Calculated properties

| formula | system | method | remark | result |
|---|---|---|---|---|
| clean NiAl (110) facet | reaction Hf(NMe2)4 → C8H23HfN4* + H* (by C-H scission; Hf(NMe2)4 = tetrakis(dimethylamido)hafnium) at a full inhibitor layer of aniline (bound by aniline → C6H6N* + ½ H2; 4.3 per nm²), less one molecule per cell,, lateral cell area: 0.92 nm² | r²SCAN+rVV10 | not checked against measurements | apparent activation energy relative to the separated reactants 0.63 eV; transition-state energy difference between the inhibited and uninhibited surfaces (inhibited − uninhibited, each at its best site) 2.12 eV |
| bare Ru(0001) | reaction [C4H7O2]* + HfCl4 → Cl* + [C4H7O2]HfCl3* at a full inhibitor layer of butanoic acid (bound by nPrCOOH → C4H7O2* + ½ H2; 6.3 per nm²), less one molecule per cell,, 1.57 nm² cell, gas at 10 Pa | transition-state theory on r²SCAN+rVV10 | not checked against measurements; from a constrained structure, not a true saddle; the top may be a constrained point on the way into the layer; with estimated vibrations | base-10 logarithm of the Arrhenius A factor for reaction from the adsorbed precursor state in s⁻¹ at 250 °C 12.6; log10 of the rate constant from the adsorbed state in s⁻¹ at 250 °C -1.9 |
| the gas-phase ion-pair formation e⁻ + PtBr2(CO)2 → PtBr2(CO)⁻ + CO⁺ + e⁻ | - | ωB97M-V//ωB97X-D3(BJ) | not checked against measurements | thermochemical threshold at 0 K 12.65 eV |
| fluorite-type cobalt disilicide | vacancy-mediated ruthenium diffusion on the cobalt sublattice, path: the lowest for long-range travel | RPBE | a rival form or path lies close; not checked against measurements | activation volume for migration (positive when the barrier increases with pressure) 6.0 Å3; dE_m/dε for in-plane biaxial strain, (001) plane (ε > 0 in tension, min. over orientations) -210 meV/%; strain derivative of the migration barrier for biaxial strain in the (001) plane (tensile positive), maximum over orientations 72 meV/%; lower limit over orientations of the slope of hopping barrier versus tensile strain, uniaxial loading along [100] -88 meV/%; maximum strain derivative of the migration barrier over orientations, uniaxial stress along [100] (tensile strain positive) 85 meV/% |